Simulation summary

With HSE, we obtain for trigonal strontium nickel fluoride (SrNi2F6) (P-31m, #162) a birefringence at 248 nm from the HSE06 band structure of 0.011 and a refractive index n at 248 nm from the HSE06 band structure of 1.51.
Calculations on tetragonal silver magnesium gallium telluride (AgMg2GaTe4) (I-42m, #121) with HSE yield a birefringence at 248 nm from the HSE06 band structure of 0.018 and a refractive index n at 248 nm from the HSE06 band structure of 3.10.
Calculations on orthorhombic Cu2SiTe2Se (Cmc2_1, #36) with HSE yield a birefringence at 248 nm from the HSE06 band structure of 0.237 and a refractive index n at 248 nm from the HSE06 band structure of 2.64.
Calculations on MgZn2Te3 (Cc) with HSE yield a birefringence at 248 nm from the HSE06 band structure of 0.066 and a refractive index n at 248 nm from the HSE06 band structure of 3.61.
With HSE, we obtain for ε-Bi2O3 (Pccn) a birefringence at 248 nm from the HSE06 band structure of 0.237 and a refractive index n at 248 nm from the HSE06 band structure of 2.77.
Calculations on KY2CuS4 (Cmcm) with HSE yield a birefringence at 248 nm from the HSE06 band structure of 0.312 and a refractive index n at 248 nm from the HSE06 band structure of 2.49.
Calculations on Ag2InBS4 (I-4) with HSE yield a birefringence at 248 nm from the HSE06 band structure of 0.001 and a refractive index n at 248 nm from the HSE06 band structure of 2.63.
With HSE, we obtain for monoclinic mercury zinc telluride (HgZn2Te3) (Cc, #9) a birefringence at 248 nm from the HSE06 band structure of 0.243 and a refractive index n at 248 nm from the HSE06 band structure of 3.12.
With HSE, we obtain for CuZn2GaTe4 (I-42m) a birefringence at 248 nm from the HSE06 band structure of 0.127 and a refractive index n at 248 nm from the HSE06 band structure of 3.14.
With HSE, we obtain for tetragonal lithium zinc tin telluride (Li2ZnSnTe4) (I-42m, #121) a birefringence at 248 nm from the HSE06 band structure of 0.326 and a refractive index n at 248 nm from the HSE06 band structure of 2.80.
Calculations on Cu2SiTe3 (Cc) with HSE yield a birefringence at 248 nm from the HSE06 band structure of 0.302 and a refractive index n at 248 nm from the HSE06 band structure of 2.58.
Calculations on stannite Cu2CdSiTe4 with HSE yield a birefringence at 248 nm from the HSE06 band structure of 0.305 and a refractive index n at 248 nm from the HSE06 band structure of 2.63.
With HSE, we obtain for Ag2BeSnS4 (I-42m) a birefringence at 248 nm from the HSE06 band structure of 0.172 and a refractive index n at 248 nm from the HSE06 band structure of 2.95.
With HSE, we obtain for GaSiO3 (P-31m) a birefringence at 248 nm from the HSE06 band structure of 0.149 and a refractive index n at 248 nm from the HSE06 band structure of 1.96.